First-principles data

bismuth(III) chloride (BiCl3) in Pnma | PBEsol, on the structure from r2SCAN+D4, of the electrons alone | refractive index calculated with the PBEsol functional: 2.227 | PBEsol-calculated refractive-index anisotropy Δn: 0.194